Relaxed structures from a DFT study of Sc on W's site at the 1/2⟨111⟩ 71° mixed dislocation in W (Im-3m)

They can include metastable forms and reference structures, such as a clean host or a free molecule. Learned potentials proposed many of the starting structures, and made any amorphous part.

The defect in the dipole's cell (ScW608), relaxed in PBEsol with the first 426 atoms held:
609
Lattice="37.532 0 -0.4553 1.2473 31.2353 0.4388 0 0 8.1959" pbc="T T T"
W 36.922 8.81 -0.157
W 33.022 10.916 -0.154
W 36.726 13.341 -0.213
W 25.342 1.913 -0.13
W 33.29 2.059 -0.055
W 29.279 4.149 -0.1
W 21.42 4.219 -0.142
W 37.208 4.397 -0.07
W 25.363 6.362 -0.116
W 33.159 6.452 -0.11
W 17.566 6.561 -0.118
W 29.231 8.595 -0.12
W 21.526 8.669 -0.101
W 25.385 10.83 -0.106
W 17.797 11.057 -0.054
W 29.192 13.066 -0.135
W 21.614 13.177 -0.065
W 37.399 0.061 0.01
W 13.908 8.953 -0.039
W 6.756 9.249 0.12
W 10.371 11.446 0.058
W 2.994 11.273 0.212
W 26.29 24.372 0.174
W 22.369 26.709 0.159
W 22.564 31.059 0.244
W 3.523 6.744 0.343
W 26.559 28.706 0.284
W 30.724 26.583 0.443
W 30.574 30.956 0.372
W 3.838 2.419 0.469
W 34.691 28.949 0.456
W 7.907 4.784 0.565
W 35.304 20.107 0.642
W 34.958 24.601 0.555
W 20.04 2.066 0.737
W 11.978 2.424 0.666
W 35.546 11.012 0.735
W 35.432 15.554 0.689
W 31.661 17.626 0.715
W 31.445 22.164 0.694
W 27.98 1.911 0.811
W 24.043 4.155 0.781
W 31.907 4.207 0.823
W 16.131 4.413 0.751
W 27.957 6.356 0.797
W 20.171 6.474 0.792
W 35.771 6.537 0.798
W 12.288 6.76 0.789
W 24.091 8.611 0.802
W 31.803 8.641 0.783
W 16.423 8.842 0.838
W 27.934 10.818 0.79
W 20.313 10.959 0.836
W 24.13 13.098 0.822
W 31.718 13.124 0.751
W 27.919 15.289 0.785
W 24.166 17.601 0.849
W 27.91 19.725 0.782
W 35.968 2.169 0.872
W 12.826 11.303 0.92
W 20.399 15.504 0.876
W 24.369 22.143 0.865
W 9.076 9.259 1.008
W 1.271 26.945 0.972
W 5.451 11.428 1.072
W 1.678 13.475 1.123
W 1.591 18.018 1.079
W 25.101 26.576 1.12
W 21.138 28.942 1.104
W 1.912 8.925 1.174
W 25.244 30.956 1.188
W 2.36 4.516 1.311
W 6.277 6.861 1.318
W 29.261 28.708 1.277
W 33.258 31.059 1.315
W 2.561 0.18 1.399
W 6.558 2.53 1.437
W 29.542 24.377 1.395
W 33.459 26.722 1.402
W 37.383 29.07 1.386
W 37.806 20.226 1.523
W 33.908 22.313 1.539
W 37.581 24.701 1.46
W 14.682 2.297 1.61
W 10.719 4.663 1.593
W 34.229 13.221 1.635
W 37.92 15.684 1.569
W 34.142 17.763 1.59
W 30.37 19.81 1.641
W 22.698 1.971 1.667
W 30.627 1.967 1.747
W 26.66 4.128 1.707
W 18.784 4.309 1.671
W 34.549 4.293 1.742
W 22.768 6.404 1.702
W 30.556 6.389 1.712
W 14.949 6.658 1.708
W 26.66 8.584 1.707
W 18.968 8.748 1.732
W 34.368 8.715 1.682
W 30.483 10.849 1.685
W 22.843 10.88 1.731
W 26.659 13.057 1.709
W 30.436 15.331 1.663
W 26.661 17.521 1.716
W 26.745 21.979 1.705
W 11.452 9.096 1.848
W 15.3 11.17 1.795
W 19.111 13.28 1.779
W 22.894 15.396 1.759
W 22.994 19.936 1.793
W 7.911 11.514 1.931
W 23.532 24.479 1.924
W 4.376 9.074 2.019
W 4.16 13.613 1.998
W 23.842 28.814 2.048
W 19.877 31.177 2.043
W 0.517 11.131 2.072
W 27.912 26.455 2.149
W 27.909 30.916 2.146
W 0.861 6.637 2.158
W 31.981 28.82 2.245
W 35.952 31.177 2.249
W 1.129 2.289 2.257
W 5.096 4.655 2.27
W 36.144 26.841 2.329
W 9.261 2.533 2.429
W 36.43 22.428 2.415
W 32.297 24.494 2.371
W 17.369 2.176 2.541
W 9.531 6.867 2.54
W 36.726 13.341 2.519
W 32.94 15.429 2.542
W 36.627 17.897 2.471
W 32.826 19.965 2.501
W 25.342 1.913 2.602
W 29.279 4.149 2.632
W 21.42 4.219 2.59
W 13.451 4.529 2.555
W 25.363 6.362 2.616
W 33.159 6.452 2.622
W 17.566 6.561 2.614
W 29.231 8.595 2.612
W 21.526 8.669 2.631
W 36.922 8.81 2.575
W 25.385 10.83 2.626
W 33.022 10.916 2.578
W 29.192 13.066 2.597
W 25.4 15.314 2.639
W 29.167 17.53 2.582
W 29.065 21.989 2.593
W 37.399 0.061 2.742
W 33.29 2.059 2.677
W 37.208 4.397 2.662
W 13.908 8.953 2.693
W 17.797 11.057 2.678
W 21.614 13.177 2.667
W 21.683 17.723 2.705
W 25.449 19.793 2.655
W 10.371 11.446 2.79
W 2.529 29.18 2.769
W 6.756 9.249 2.852
W 2.994 11.273 2.944
W 2.88 15.809 2.904
W 26.289 24.372 2.905
W 22.369 26.709 2.891
W 26.559 28.706 3.016
W 22.564 31.059 2.976
W 3.523 6.744 3.075
W 30.574 30.956 3.104
W 3.838 2.419 3.201
W 30.724 26.583 3.175
W 34.69 28.949 3.188
W 7.907 4.784 3.297
W 34.958 24.601 3.287
W 11.978 2.424 3.398
W 35.432 15.554 3.421
W 31.661 17.626 3.447
W 35.304 20.107 3.374
W 31.445 22.164 3.426
W 27.98 1.911 3.543
W 20.04 2.066 3.469
W 24.043 4.155 3.513
W 16.131 4.413 3.483
W 27.957 6.356 3.529
W 20.171 6.474 3.524
W 35.771 6.537 3.53
W 12.288 6.76 3.521
W 24.091 8.611 3.534
W 31.803 8.641 3.515
W 27.934 10.818 3.522
W 35.546 11.012 3.467
W 31.718 13.124 3.483
W 27.919 15.289 3.517
W 27.909 19.725 3.514
W 35.968 2.169 3.604
W 31.907 4.207 3.555
W 16.423 8.842 3.57
W 20.313 10.959 3.568
W 24.13 13.098 3.554
W 20.399 15.504 3.608
W 24.166 17.601 3.581
W 24.369 22.143 3.597
W 9.076 9.259 3.741
W 12.826 11.303 3.652
W 1.271 26.945 3.704
W 5.451 11.428 3.804
W 1.591 18.018 3.811
W 21.138 28.942 3.835
W 1.912 8.925 3.906
W 1.678 13.475 3.855
W 25.101 26.576 3.852
W 25.244 30.956 3.92
W 2.36 4.516 4.043
W 6.277 6.861 4.05
W 29.261 28.708 4.009
W 33.258 31.059 4.047
W 2.561 0.18 4.131
W 29.542 24.378 4.127
W 33.459 26.722 4.134
W 37.383 29.07 4.118
W 6.558 2.53 4.169
W 37.581 24.701 4.192
W 14.682 2.297 4.342
W 10.719 4.663 4.325
W 37.92 15.684 4.301
W 34.142 17.763 4.322
W 37.806 20.226 4.255
W 33.908 22.313 4.271
W 22.698 1.971 4.399
W 26.66 4.128 4.439
W 18.784 4.309 4.403
W 22.768 6.404 4.434
W 30.556 6.389 4.444
W 14.949 6.658 4.44
W 26.66 8.584 4.439
W 34.368 8.715 4.414
W 30.483 10.849 4.417
W 26.659 13.057 4.441
W 34.229 13.221 4.367
W 30.436 15.331 4.395
W 26.661 17.521 4.448
W 30.37 19.81 4.373
W 26.745 21.979 4.436
W 30.627 1.967 4.479
W 34.549 4.293 4.474
W 18.968 8.748 4.464
W 22.843 10.88 4.463
W 15.3 11.17 4.526
W 19.111 13.28 4.511
W 22.894 15.396 4.491
W 22.995 19.936 4.525
W 11.452 9.096 4.58
W 7.911 11.514 4.663
W 4.16 13.613 4.73
W 23.532 24.479 4.656
W 4.376 9.074 4.751
W 0.517 11.131 4.804
W 23.842 28.814 4.78
W 19.877 31.177 4.775
W 0.861 6.637 4.89
W 27.912 26.455 4.881
W 27.908 30.916 4.878
W 1.129 2.289 4.989
W 5.096 4.655 5.002
W 31.981 28.82 4.977
W 35.952 31.177 4.981
W 36.43 22.428 5.147
W 32.297 24.494 5.102
W 36.144 26.841 5.061
W 9.261 2.533 5.161
W 36.627 17.897 5.203
W 32.826 19.965 5.233
W 25.342 1.913 5.334
W 17.369 2.176 5.273
W 21.42 4.219 5.322
W 13.451 4.529 5.287
W 25.363 6.362 5.348
W 17.566 6.561 5.346
W 9.53 6.866 5.272
W 29.231 8.595 5.344
W 36.922 8.81 5.307
W 33.022 10.916 5.31
W 29.192 13.066 5.329
W 36.726 13.341 5.251
W 32.94 15.429 5.274
W 29.167 17.53 5.314
W 29.065 21.989 5.325
W 33.29 2.059 5.409
W 29.279 4.149 5.364
W 37.207 4.397 5.394
W 33.159 6.452 5.354
W 21.526 8.669 5.363
W 13.908 8.953 5.425
W 25.385 10.83 5.358
W 17.797 11.057 5.41
W 21.614 13.177 5.399
W 25.4 15.314 5.371
W 21.683 17.723 5.437
W 25.449 19.793 5.387
W 37.399 0.061 5.474
W 10.371 11.446 5.522
W 2.529 29.18 5.501
W 6.756 9.249 5.584
W 2.88 15.809 5.636
W 26.29 24.372 5.637
W 22.369 26.709 5.623
W 2.994 11.273 5.676
W 26.559 28.706 5.748
W 22.564 31.059 5.708
W 3.523 6.744 5.807
W 30.574 30.956 5.836
W 3.838 2.419 5.933
W 30.724 26.583 5.907
W 34.69 28.949 5.92
W 7.907 4.784 6.029
W 34.958 24.601 6.019
W 11.978 2.424 6.13
W 35.304 20.107 6.106
W 20.04 2.066 6.201
W 24.043 4.155 6.245
W 16.131 4.413 6.215
W 31.803 8.641 6.246
W 35.546 11.012 6.199
W 31.718 13.124 6.215
W 27.919 15.289 6.249
W 35.432 15.554 6.153
W 31.661 17.626 6.179
W 27.909 19.725 6.246
W 31.445 22.164 6.158
W 27.98 1.911 6.275
W 35.968 2.169 6.336
W 31.907 4.207 6.287
W 27.957 6.356 6.261
W 20.171 6.474 6.256
W 35.771 6.537 6.262
W 12.288 6.76 6.253
W 24.091 8.611 6.266
W 16.423 8.842 6.302
W 27.934 10.818 6.254
W 20.313 10.959 6.3
W 24.13 13.098 6.286
W 20.399 15.504 6.34
W 24.166 17.601 6.313
W 24.369 22.143 6.329
W 12.826 11.303 6.384
W 1.271 26.945 6.436
W 9.076 9.26 6.472
W 5.451 11.428 6.536
W 1.591 18.018 6.543
W 1.912 8.925 6.638
W 1.678 13.475 6.587
W 25.101 26.576 6.584
W 21.138 28.942 6.567
W 29.261 28.708 6.741
W 25.244 30.956 6.652
W 2.36 4.516 6.775
W 6.277 6.861 6.782
W 33.258 31.059 6.779
W 2.561 0.18 6.863
W 6.558 2.53 6.901
W 29.542 24.377 6.859
W 37.581 24.701 6.924
W 33.459 26.722 6.866
W 37.383 29.07 6.85
W 37.92 15.684 7.033
W 37.806 20.226 6.987
W 33.908 22.313 7.003
W 22.698 1.971 7.132
W 14.682 2.297 7.074
W 18.784 4.309 7.135
W 10.719 4.663 7.057
W 34.368 8.715 7.146
W 30.483 10.849 7.149
W 34.229 13.221 7.099
W 30.436 15.331 7.127
W 34.142 17.763 7.054
W 30.37 19.81 7.105
W 30.627 1.967 7.211
W 26.66 4.128 7.171
W 34.549 4.293 7.206
W 22.768 6.404 7.166
W 30.556 6.389 7.176
W 14.949 6.658 7.172
W 26.66 8.584 7.171
W 18.968 8.748 7.196
W 22.843 10.88 7.195
W 26.659 13.057 7.173
W 19.111 13.28 7.243
W 22.894 15.396 7.223
W 26.661 17.521 7.18
W 26.745 21.979 7.169
W 11.452 9.096 7.312
W 15.3 11.17 7.259
W 22.995 19.936 7.257
W 7.911 11.514 7.395
W 23.532 24.479 7.388
W 4.376 9.074 7.483
W 0.517 11.131 7.536
W 4.16 13.613 7.462
W 23.842 28.814 7.512
W 19.877 31.177 7.507
W 0.861 6.637 7.622
W 27.912 26.455 7.613
W 27.909 30.916 7.61
W 1.129 2.289 7.721
W 5.096 4.655 7.734
W 31.981 28.82 7.709
W 35.952 31.177 7.713
W 32.297 24.494 7.835
W 36.144 26.841 7.793
W 9.261 2.532 7.893
W 36.627 17.897 7.935
W 36.43 22.428 7.879
W 17.369 2.176 8.005
W 13.451 4.529 8.019
W 9.531 6.866 8.004
W 32.94 15.429 8.006
W 29.167 17.53 8.046
W 32.826 19.965 7.965
W 25.4 15.314 8.103
W 25.449 19.793 8.119
W 29.065 21.989 8.057
W 21.683 17.723 8.169
W 2.529 29.18 8.234
W 2.88 15.809 8.368
W 6.653 13.707 0.131
W 7.911 0.324 0.568
W 15.943 0.062 0.672
W 16.62 13.393 0.892
W 16.711 17.957 0.936
W 20.522 20.069 0.918
W 9.159 13.716 0.996
W 12.927 15.84 0.956
W 9.163 18.184 1.001
W 5.336 20.39 1.03
W 12.976 20.36 0.982
W 1.452 22.523 1.032
W 16.85 22.491 0.978
W 9.163 22.655 1.007
W 20.873 24.581 1.005
W 13.051 24.834 1.013
W 5.262 24.851 1.004
W 17.038 26.932 1.044
W 9.161 27.11 1.004
W 5.192 29.273 0.967
W 13.123 29.27 1.048
W 5.384 15.907 1.051
W 10.575 0.283 1.526
W 15.422 15.732 1.839
W 19.201 17.846 1.822
W 11.654 13.638 1.864
W 7.9 15.947 1.928
W 11.695 18.133 1.895
W 15.511 20.272 1.88
W 7.879 20.42 1.929
W 19.402 22.397 1.875
W 4.015 22.598 1.933
W 15.655 24.772 1.927
W 7.854 24.884 1.921
W 3.913 27.032 1.892
W 11.78 27.092 1.937
W 7.838 29.331 1.903
W 4.103 18.114 1.964
W 11.729 22.63 1.951
W 19.69 26.826 1.963
W 15.782 29.176 1.979
W 5.245 0.283 2.341
W 13.256 0.183 2.469
W 14.137 13.513 2.74
W 17.911 15.618 2.723
W 10.418 15.923 2.804
W 14.208 18.058 2.782
W 6.629 18.172 2.847
W 18.026 20.183 2.765
W 10.431 20.4 2.821
W 21.913 22.286 2.752
W 6.586 22.644 2.838
W 14.305 22.569 2.815
W 18.256 24.677 2.829
W 2.659 24.787 2.824
W 10.451 24.887 2.832
W 6.54 27.093 2.812
W 10.477 29.328 2.842
W 6.653 13.708 2.863
W 2.797 20.322 2.868
W 14.403 27.023 2.86
W 18.454 29.064 2.905
W 7.911 0.325 3.3
W 15.944 0.062 3.404
W 16.62 13.392 3.624
W 9.159 13.715 3.729
W 12.928 15.842 3.69
W 16.709 17.958 3.669
W 9.161 18.179 3.733
W 20.522 20.068 3.651
W 12.982 20.349 3.714
W 16.855 22.49 3.71
W 9.15 22.655 3.739
W 20.874 24.581 3.738
W 13.058 24.845 3.744
W 5.262 24.85 3.737
W 9.158 27.114 3.736
W 5.191 29.274 3.7
W 5.383 15.906 3.784
W 5.336 20.391 3.764
W 1.452 22.523 3.765
W 17.037 26.932 3.778
W 13.124 29.269 3.782
W 10.576 0.283 4.258
W 11.655 13.638 4.596
W 15.422 15.732 4.571
W 19.201 17.846 4.553
W 11.688 18.133 4.619
W 15.515 20.278 4.605
W 19.401 22.396 4.606
W 11.73 22.629 4.606
W 7.858 24.89 4.645
W 3.912 27.032 4.623
W 7.838 29.33 4.634
W 7.901 15.948 4.66
W 4.103 18.115 4.695
W 7.883 20.414 4.653
W 4.014 22.598 4.664
W 15.658 24.765 4.651
W 19.689 26.826 4.694
W 11.774 27.092 4.662
W 15.783 29.177 4.71
W 5.245 0.283 5.074
W 13.256 0.181 5.202
W 14.137 13.514 5.473
W 17.911 15.619 5.455
W 10.419 15.922 5.537
W 14.205 18.064 5.514
W 18.026 20.182 5.499
W 21.913 22.286 5.484
W 14.292 22.569 5.547
W 6.539 27.093 5.545
W 6.653 13.708 5.596
W 6.628 18.171 5.58
W 2.797 20.323 5.601
W 10.437 20.41 5.553
W 6.592 22.645 5.571
W 18.257 24.678 5.562
W 2.659 24.787 5.557
W 10.457 24.876 5.564
W 14.4 27.019 5.592
W 18.453 29.064 5.637
W 10.477 29.329 5.575
W 7.911 0.324 6.032
W 15.944 0.064 6.136
W 16.62 13.391 6.356
W 12.927 15.842 6.42
W 16.709 17.959 6.399
W 20.522 20.069 6.383
W 12.992 20.329 6.435
W 16.859 22.49 6.439
W 5.192 29.273 6.432
W 9.159 13.717 6.461
W 5.385 15.907 6.515
W 9.16 18.176 6.463
W 5.338 20.391 6.494
W 1.45 22.523 6.497
W 9.127 22.654 6.459
W 20.872 24.581 6.469
W 5.263 24.851 6.468
W 13.071 24.864 6.465
W 17.037 26.931 6.508
W 9.156 27.117 6.466
W 13.123 29.268 6.512
W 10.575 0.283 6.99
W 11.655 13.637 7.328
W 15.421 15.735 7.302
W 19.201 17.846 7.286
W 15.512 20.276 7.341
W 19.398 22.397 7.34
W 7.902 15.95 7.393
W 4.103 18.114 7.427
W 11.691 18.133 7.356
W 7.882 20.418 7.389
W 4.018 22.598 7.395
Sc 11.73 22.631 7.376
W 15.656 24.768 7.386
W 7.857 24.886 7.381
W 19.69 26.826 7.427
W 3.912 27.033 7.355
W 11.777 27.091 7.397
W 15.781 29.173 7.441
W 7.84 29.328 7.368
W 5.244 0.284 7.805
W 13.257 0.181 7.933
W 14.137 13.514 8.204
W 17.911 15.619 8.187
W 14.21 18.054 8.248
W 18.025 20.183 8.231
W 21.915 22.286 8.216
W 10.42 15.924 8.27
W 6.629 18.173 8.312
W 2.798 20.323 8.332
W 10.422 20.381 8.297
W 6.582 22.644 8.305
W 14.328 22.568 8.291
W 18.255 24.678 8.294
W 2.66 24.787 8.288
W 10.438 24.907 8.307
W 14.405 27.025 8.326
W 6.54 27.092 8.278
W 10.478 29.327 8.307
W 18.453 29.064 8.369
